With transition-state theory on optB88-vdW//r2SCAN+rVV10, we obtain for the reaction HfCl4 → HfCl3* + Cl* at a full inhibitor layer of acetone (bound by acetone → C3H5O* + ½ H2; 4.7 per nm²), less one molecule per cell, on W(110) (clean surface) (1.48 nm² cell, gas at 10 Pa) (remark: not checked against measurements; a lower path may exist; from a constrained structure, not a true saddle; no saddle was found; the product can fall back, so it assumes a further step that takes 1 s; with estimated vibrations) a log10 of the net turnover frequency in s⁻¹ at 150 °C, neglecting competing reactions of -8.1, a log10 of the net turnover frequency in s⁻¹ at 250 °C, neglecting competing reactions of -9.3 and a log10 of the net turnover frequency in s⁻¹ at 350 °C, neglecting competing reactions of -10.0. Calculations on the reaction Ru(EtCp)2 → Ru(EtCp)* + EtCp* (Ru(EtCp)2 = bis(ethylcyclopentadienyl)ruthenium) at a full inhibitor layer of 1,2,4-triazole (bound by triazole → C2H2N3* + ½ H2; 5.4 per nm²) on Cu(111) (clean surface) (1.48 nm² cell, gas at 10 Pa) with transition-state theory on optB88-vdW//r2SCAN+rVV10 (remark: not checked against measurements; a lower path may exist; from a constrained structure, not a true saddle; the final products' energy is unknown; the inhibitors move aside, over an unknown barrier; with estimated vibrations) yield a log10 of the net turnover frequency in s⁻¹ at 150 °C, neglecting competing reactions of -58.0, a log10 of the net turnover frequency in s⁻¹ at 250 °C, neglecting competing reactions of -47.0 and a log10 of the net turnover frequency in s⁻¹ at 350 °C, neglecting competing reactions of -39.5. Calculations on the reaction O-H* + HfCpCl3 → O-HfCl3* + CpH (HfCpCl3 = trichloro(cyclopentadienyl)hafnium) at a full inhibitor layer of butanethiol (bound by BuSH + OH* → C4H9S* + H2O; 3.3 per nm²), less one molecule per cell, on amorphous HfO2 with 6.7 OH per nm² (1.19 nm² cell, gas at 10 Pa) with transition-state theory on r2SCAN+rVV10 (remark: not checked against measurements; one patch of a glass that a learned potential made; with estimated vibrations) yield a log10 of the net turnover frequency in s⁻¹ at 150 °C, neglecting competing reactions of -5.8, a log10 of the net turnover frequency in s⁻¹ at 250 °C, neglecting competing reactions of -2.5 and a log10 of the net turnover frequency in s⁻¹ at 350 °C, neglecting competing reactions of -2.0. With transition-state theory on optB88-vdW//r2SCAN+rVV10, we obtain for the reaction [C7H5O2]* + MoCl5 → Cl* + [C7H5O2]MoCl4 at a full inhibitor layer of benzoic acid (bound by PhCOOH + OH* → C7H5O2* + H2O; 3.4 per nm²) on amorphous SiO2 with 4.1 OH/nm² (1.45 nm² cell, gas at 10 Pa) (remark: not checked against measurements; one patch of a glass that a learned potential made; the slab has a lower form; with estimated vibrations) a log10 of the net turnover frequency in s⁻¹ at 250 °C, neglecting competing reactions of -13.2, a log10 of the net turnover frequency in s⁻¹ at 400 °C, neglecting competing reactions of -10.4 and a log10 of the net turnover frequency in s⁻¹ at 550 °C, neglecting competing reactions of -8.6. With transition-state theory on rev-vdW-DF2//r2SCAN+rVV10, we obtain for the reaction [C5H7O2]* + Ru(cymene)(chd) → [C5H7O2]Ru(cymene)* + chd (Ru(cymene)(chd) = (1,3-cyclohexadiene)(p-cymene)ruthenium) at a full inhibitor layer of acetylacetone (enol) (bound by Hacac + NH2* → C5H7O2* + NH3; 3.4 per nm²), less one molecule per cell, on amorphous Si3N4 with surface densities of 4.3 NH2 and 4.3 NH per nm² (1.16 nm² cell, gas at 10 Pa) (remark: not checked against measurements; a spectator ligand has slipped on or left its metal; crowded by its periodic images; from a constrained structure, not a true saddle; its edge-sharing tetrahedra may be unusually reactive; one patch of a glass that a learned potential made; the products lie above the transition state; the slab has a lower form; with estimated vibrations) a log10 of the net turnover frequency in s⁻¹ at 150 °C, neglecting competing reactions of -23.4, a log10 of the net turnover frequency in s⁻¹ at 250 °C, neglecting competing reactions of -19.0 and a log10 of the net turnover frequency in s⁻¹ at 350 °C, neglecting competing reactions of -16.1. With transition-state theory on optB88-vdW//r2SCAN+rVV10, we obtain for the reaction [C8H17S]* + Ru(EtCp)2 → EtCp* + [C8H17S]Ru(EtCp) (Ru(EtCp)2 = bis(ethylcyclopentadienyl)ruthenium) at a full inhibitor layer of 1-octanethiol (bound by OctSH → C8H17S* + ½ H2; 5.6 per nm²), less one molecule per cell, on clean (100) surface of TiN (1.78 nm² cell, gas at 10 Pa) (remark: not checked against measurements; from a constrained structure, not a true saddle; the final products' energy is unknown; the reference layer relaxed to a lower form; with estimated vibrations) a log10 of the net turnover frequency in s⁻¹ at 150 °C, neglecting competing reactions of -87.6, a log10 of the net turnover frequency in s⁻¹ at 250 °C, neglecting competing reactions of -71.1 and a log10 of the net turnover frequency in s⁻¹ at 350 °C, neglecting competing reactions of -59.8. Calculations on the reaction Ru(dmbd)(CO)2* + H2 → Ru(dmbd)(CO)2(H2) (which leaves the surface) on wurtzite CoO(0001) with 5.7 bridging OH per nm² (a model of cobalt's native oxide), carrying the product of Ru(dmbd)(CO)3 → Ru(dmbd)(CO)2* + CO (1.40 nm² cell, gas at 10 Pa) with transition-state theory on optB88-vdW//r2SCAN+rVV10 (remark: not checked against measurements; other bonds change too; this method nearly closes the oxide's gap) yield a log10 of the net turnover frequency in s⁻¹ at 150 °C, neglecting competing reactions of -10.0, a log10 of the net turnover frequency in s⁻¹ at 250 °C, neglecting competing reactions of -6.7, a log10 of the net turnover frequency in s⁻¹ at 350 °C, neglecting competing reactions of -4.9 and a log10 of the net turnover frequency in s⁻¹ at 450 °C, neglecting competing reactions of -3.8. Calculations on the reaction Mo(PhEt)2 → Mo(PhEt)* + PhEt (Mo(PhEt)2 = bis(ethylbenzene)molybdenum) on bare noncrystalline Al2O3 (1.11 nm² cell, gas at 10 Pa) with transition-state theory on optB88-vdW//r2SCAN+rVV10 (remark: r2SCAN+rVV10 missed its lab check on sticking probabilities; a lower path may exist; crowded by its periodic images; from a constrained structure, not a true saddle; includes a rearrangement of the surface; one patch of a glass that a learned potential made; with estimated vibrations) yield a log10 of the net turnover frequency in s⁻¹ at 150 °C, neglecting competing reactions of -4.5, a log10 of the net turnover frequency in s⁻¹ at 250 °C, neglecting competing reactions of -1.5, a log10 of the net turnover frequency in s⁻¹ at 350 °C, neglecting competing reactions of 0.2 and a log10 of the net turnover frequency in s⁻¹ at 450 °C, neglecting competing reactions of -0.1. With transition-state theory on r2SCAN+rVV10, we obtain for the reaction C7H5O* + H2 → benzaldehyde + H* at a full inhibitor layer of benzaldehyde (bound by benzaldehyde → C7H5O* + ½ H2; 2.5 per nm²) on Ru(0001) (clean surface) (1.57 nm² cell, gas at 10 Pa) (remark: this method missed its lab check on layers' densities and losses; includes a rearrangement of the surface; the loss may only thin the layer) a log10 of the net turnover frequency in s⁻¹ at 150 °C, neglecting competing reactions of -21.8, a log10 of the net turnover frequency in s⁻¹ at 250 °C, neglecting competing reactions of -15.9, a log10 of the net turnover frequency in s⁻¹ at 350 °C, neglecting competing reactions of -11.9 and a log10 of the net turnover frequency in s⁻¹ at 450 °C, neglecting competing reactions of -9.0. With transition-state theory on optB88-vdW//r2SCAN+rVV10, we obtain for the reaction O-H* + Ru(tmm)(CO)3 → O-Ru(CO)3(tmm·H)* (Ru(tmm)(CO)3 = tricarbonyl(trimethylenemethane)ruthenium) at a full inhibitor layer of acetylacetone (enol) (bound by Hacac + OH* → C5H7O2* + H2O; 2.5 per nm²) on OH-terminated disordered RuO2 layer on Ru(0001) at 3.8 OH/nm², modelling native ruthenium oxide (1.57 nm² cell, gas at 10 Pa) (remark: not checked against measurements; its electronic state is in doubt; one patch of a glass that a learned potential made; the product can fall back, so it assumes a further step that takes 1 s; with estimated vibrations) a log10 of the net turnover frequency in s⁻¹ at 150 °C, neglecting competing reactions of -14.8, a log10 of the net turnover frequency in s⁻¹ at 250 °C, neglecting competing reactions of -14.6 and a log10 of the net turnover frequency in s⁻¹ at 350 °C, neglecting competing reactions of -14.5. With transition-state theory on optB88-vdW//r2SCAN+rVV10, we obtain for the reaction Ru(EtCp)2 → C14H17Ru* + H* (by C-H scission, with the H going to the surface's O; Ru(EtCp)2 = bis(ethylcyclopentadienyl)ruthenium) on Mo(110), with half a layer of O in threefold hollows (2×1) (1.12 nm² cell, gas at 10 Pa) (remark: r2SCAN+rVV10 missed its lab check on sticking probabilities; crowded by its periodic images; the product can fall back, so it assumes a further step that takes 1 s; with estimated vibrations) a log10 of the net turnover frequency in s⁻¹ at 150 °C, neglecting competing reactions of -3.6, a log10 of the net turnover frequency in s⁻¹ at 250 °C, neglecting competing reactions of -5.5, a log10 of the net turnover frequency in s⁻¹ at 350 °C, neglecting competing reactions of -6.9 and a log10 of the net turnover frequency in s⁻¹ at 450 °C, neglecting competing reactions of -7.9. With transition-state theory on optB88-vdW//r2SCAN+rVV10, we obtain for the reaction BuSH → SH* + C4H9* (BuSH = butanethiol) on bare cubic-phase TaN(100) with a distortion (1.54 nm² cell, gas at 10 Pa) (remark: r2SCAN+rVV10 missed its lab check on sticking probabilities; a structure isn't fully relaxed; its electronic state is in doubt; the ideal slab's distortion is peculiar to this cell; with estimated vibrations) a log10 of the net turnover frequency in s⁻¹ at 150 °C, neglecting competing reactions of 3.5, a log10 of the net turnover frequency in s⁻¹ at 250 °C, neglecting competing reactions of 3.7, a log10 of the net turnover frequency in s⁻¹ at 350 °C, neglecting competing reactions of 3.1 and a log10 of the net turnover frequency in s⁻¹ at 450 °C, neglecting competing reactions of 2.6.